Compound, Symmetry, measured, Method, Remark, Result
CuGa₂Si₄O₁₂, #5, -, r2SCAN+U+rVV10, the magnetic order is undecided, largest atom-resolved magnetic moment 0.69 μ_B; volume magnetization μ0M 0.05 T; energy gain of the FM state over the most stable alternative spin configuration 0.0 meV per magnetic atom
MnTi4SnO12, Cmmm, -, r2SCAN+U, -, largest atom-resolved magnetic moment 2.62 μ_B; volume magnetization μ0M 0.00 T; energy gain of the FM state over the most stable alternative spin configuration -4 meV per magnetic atom
VW4Sb, P4/nmm, -, r2SCAN, -, largest atom-resolved magnetic moment 1.14 μ_B; volume magnetization μ0M 0.00 T; Fermi-level spin polarization magnitude 0.00 %; energy gain of the FM state over the most stable alternative spin configuration -10 meV per magnetic atom
Ni₅Mo₇O₂₆, #3, -, r2SCAN+U+rVV10, -, largest atom-resolved magnetic moment 1.68 μ_B; volume magnetization μ0M 0.00 T; energy gain of the FM state over the most stable alternative spin configuration -8.6 meV per magnetic atom
Y16PdGa15O48, P-1, -, r2SCANh, the magnetic order is undecided, largest atom-resolved magnetic moment 0.58 μ_B; volume magnetization μ0M 0.01 T
CuV₂O₅, #1, -, r2SCAN, -, largest atom-resolved magnetic moment 0.53 μ_B; volume magnetization μ0M 0.00 T; energy gain of the FM state over the most stable alternative spin configuration -1 meV per magnetic atom
Mg₄Ti₇O₁₃(BO₃), #1, -, r2SCAN+U, the magnetic order is undecided, largest atom-resolved magnetic moment 0.69 μ_B; volume magnetization μ0M 0.11 T
Hg₂Ru₂O₇, #227, -, r2SCAN, -, largest atom-resolved magnetic moment 1.30 μ_B; volume magnetization μ0M 0.00 T; energy gain of the FM state over the most stable alternative spin configuration -119 meV per magnetic atom
Sr₄NiOsO₈, #65, -, r2SCAN, the magnetic order is undecided, largest atom-resolved magnetic moment 1.62 μ_B; volume magnetization μ0M 0.24 T; Fermi-level spin polarization magnitude 100 %; energy gain of the FM state over the most stable alternative spin configuration 2 meV per magnetic atom
GdHg₈P₁₅, #156, -, r2SCAN+rVV10, the magnetic order is undecided, largest atom-resolved magnetic moment 6.98 μ_B; volume magnetization μ0M 0.15 T; Fermi-level spin polarization magnitude 27 %; energy gain of the FM state over the most stable alternative spin configuration 0.0 meV per magnetic atom
Mn₁₅O₁₆, #123, -, r2SCAN+U, the magnetic order is undecided, largest atom-resolved magnetic moment 4.24 μ_B; volume magnetization μ0M 0.10 T
RbSr₆N₁₂, #139, -, r2SCAN+rVV10, -, largest atom-resolved magnetic moment 0.26 μ_B; volume magnetization μ0M 0.00 T; Fermi-level spin polarization magnitude 0.00 %
lepidocrocite (iron(III) oxide-hydroxide), #36, "FeO(OH) (α (goethite), Pnma): ordered moment 4 μB (for Fe); FeO(OH) (α, goethite, Pnma): saturation magnetisation 0.0025 T (298 K, approximate, weak ferromagnetism of antiferromagnet)", r2SCAN+U, -, largest atom-resolved magnetic moment 3.97 μ_B; volume magnetization μ0M 0.00 T; energy gain of the FM state over the most stable alternative spin configuration -105 meV per magnetic atom
hexagonal dicobalt germanide, -, -, r2SCAN, -, largest atom-resolved magnetic moment 1.57 μ_B; volume magnetization μ0M 0.00 T; Fermi-level spin polarization magnitude 0.00 %; energy gain of the FM state over the most stable alternative spin configuration -34 meV per magnetic atom
Sc₂VO₅, #36, -, r2SCAN+rVV10, the magnetic order is undecided, largest atom-resolved magnetic moment 0.73 μ_B; volume magnetization μ0M 0.00 T; energy gain of the FM state over the most stable alternative spin configuration 0.0 meV per magnetic atom
Ta3VSb12O32, P1, -, r2SCAN, the magnetic order is undecided, largest atom-resolved magnetic moment 1.42 μ_B; volume magnetization μ0M 0.04 T
Lu₂Ni₁₇, #194, "saturation moment per atom 0.263 μB (possible nickel contamination, not corrected)", r2SCAN, -, largest atom-resolved magnetic moment 0.64 μ_B; volume magnetization μ0M 0.46 T; Fermi-level spin polarization magnitude 68 %; energy gain of the FM state over the most stable alternative spin configuration 18 meV per magnetic atom
Co₂Ni₅Ga₄Sb₄, #12, -, r2SCAN+rVV10, -, largest atom-resolved magnetic moment 0.72 μ_B; volume magnetization μ0M 0.00 T; Fermi-level spin polarization magnitude 0.00 %; energy gain of the FM state over the most stable alternative spin configuration -10 meV per magnetic atom
RbSr5Cr8P8, P4/mmm, -, r2SCAN+rVV10, -, largest atom-resolved magnetic moment 2.84 μ_B; volume magnetization μ0M 0.00 T; Fermi-level spin polarization magnitude 0.00 %; energy gain of the FM state over the most stable alternative spin configuration -183 meV per magnetic atom
Sr₇Ag₂₄AuF₄₈, #35, -, r2SCAN, the magnetic order is undecided, largest atom-resolved magnetic moment 0.46 μ_B; volume magnetization μ0M 0.06 T
KBa₃Ir₆O₁₉, #146, -, r2SCAN, -, largest atom-resolved magnetic moment 0.38 μ_B; volume magnetization μ0M 0.00 T; Fermi-level spin polarization magnitude 0.00 %; energy gain of the FM state over the most stable alternative spin configuration -9 meV per magnetic atom
orthorhombic CaVO₃, #62, -, r2SCAN, -, largest atom-resolved magnetic moment 0.82 μ_B; volume magnetization μ0M 0.22 T; Fermi-level spin polarization magnitude 100 %; energy gain of the FM state over the most stable alternative spin configuration 12 meV per magnetic atom
cobalt monosilicide, #62, -, r2SCAN, -, largest atom-resolved magnetic moment 0.71 μ_B; volume magnetization μ0M 0.00 T; energy gain of the FM state over the most stable alternative spin configuration -31 meV per magnetic atom
NiTi(PO₄)₂, #14, -, r2SCAN+U, the magnetic order is undecided, largest atom-resolved magnetic moment 1.69 μ_B; volume magnetization μ0M 0.00 T; energy gain of the FM state over the most stable alternative spin configuration -2 meV per magnetic atom
MoIn₁₅Al₁₆Sb₃₂, #111, -, r2SCAN, the magnetic order is undecided, largest atom-resolved magnetic moment 2.15 μ_B; volume magnetization μ0M 0.02 T; energy gain of the FM state over the most stable alternative spin configuration 0.0 meV per magnetic atom
Ta3V10S24, Cm, -, r2SCAN, the magnetic order is undecided, largest atom-resolved magnetic moment 1.74 μ_B; volume magnetization μ0M 0.05 T
Co₅Al, #123, -, r2SCAN, -, largest atom-resolved magnetic moment 2.01 μ_B; volume magnetization μ0M 1.43 T; Fermi-level spin polarization magnitude 48 %; energy gain of the FM state over the most stable alternative spin configuration 30.4 meV per magnetic atom
Fe₂AlGeSi, #51, -, r2SCAN, -, largest atom-resolved magnetic moment 0.90 μ_B; volume magnetization μ0M 0.00 T; Fermi-level spin polarization magnitude 0.00 %; energy gain of the FM state over the most stable alternative spin configuration -7 meV per magnetic atom
Li2VF6, Pnma, -, r2SCAN+rVV10, the magnetic order is undecided, largest atom-resolved magnetic moment 0.77 μ_B; volume magnetization μ0M 0.12 T; energy gain of the FM state over the most stable alternative spin configuration 0.0 meV per magnetic atom
Mn₁₁Pd₂₁, #123, "ordered moment 4 μB (for Mn, neutron diffraction)", r2SCAN, -, largest atom-resolved magnetic moment 4.26 μ_B; volume magnetization μ0M 0.52 T; Fermi-level spin polarization magnitude 16 %; energy gain of the FM state over the most stable alternative spin configuration -91 meV per magnetic atom
ScTiN, #164, -, r2SCAN, -, largest atom-resolved magnetic moment 0.13 μ_B; volume magnetization μ0M 0.00 T; Fermi-level spin polarization magnitude 0.00 %; energy gain of the FM state over the most stable alternative spin configuration -41.2 meV per magnetic atom
MgNi₂O₄, #141, -, r2SCAN+U, -, largest atom-resolved magnetic moment 0.98 μ_B; volume magnetization μ0M 0.33 T; energy gain of the FM state over the most stable alternative spin configuration 4 meV per magnetic atom